Calculated properties

Compound & Symmetry & System & Method & Remark & Result \\
\hline
an extra La atom in amorphous Y2Si2O7 & - & charge +1, mean over cells' lowest sites & r2SCAN meta-GGA & a learned potential made the glass & Bader charge of La 2.20 e; total spin moment of the cell 0.0 μ_B \\
hexagonal lanthanum sesquioxide & P3̄m1, No. 164 & Hf_La–N_O pair, charge -2, on the O site with 4 La at 2.37 to 2.45 Å & r2SCAN meta-GGA & - & QTAIM charge of a single La atom 3.6 Å away from the defect centre 2.07 e; mean Bader charge on 2 O atoms at 3.9 Å from the defect centre -1.38 e; QTAIM charge of a single La atom 4.0 Å away from the defect centre 2.08 e; QTAIM charge of a single O atom 4.2 Å away from the defect centre -1.44 e; mean Bader charge on 2 La atoms at 5.1 Å from the defect centre 2.06 e; mean Bader charge on 2 La atoms at 5.4 Å from the defect centre 2.08 e \\